DFT results

first-order saddle point in the aqueous H₃O⁺ acid hydrolysis of the Al-N bond of the Al(NH₂)₂(NH₃)-NHAl(NH₂)₂(NH₃) cluster modelling AlN, 3 further explicit waters, etchant at 1 mol/L, hydrolysis; at this point: Al-N breaks | ωB97M-V/SMD//B3LYP-D4 | bond order (Wiberg) of the Al–N linkage to the departing fragment 0.12 | charge of the central Al in Knizia's intrinsic atomic orbital scheme 1.44 e | partial charge on the leaving nitrogen from intrinsic atomic orbital analysis -1.05 e